r²SCAN ΔSCF on r²SCAN+rVV10 geometries predicts that an O atom (in C2H6AlO3; bonded to C and O; accepting an H bond from O) of the adsorbed product of the step O-AlMe2* + O3 → O-AlMe(CH2-OOOH)* (earlier: AlMe3 monomer binds at O-H and loses Me as CH4) on hydroxylated α-Al₂O₃(0001) slab carrying 15.3 bridging OH groups per square nanometer of surface (coverage 0.73 per nm²) (remark: its lab check passed, but had no case like this; the product may have lower forms) has an O 1s initial-state shift vs. the substrate line of 3.20 eV.